First-principles data

Within r²SCAN, Pt3Sc2Te3 (Imm2) is found to have a theoretical density of 9.23 g/cm³, a decomposition energy ΔEd (compound minus competing phases) of 77 meV atom⁻¹, an E_coh of 5.00 eV/atom and a density of states at the Fermi level of 0.00 per eV per atom.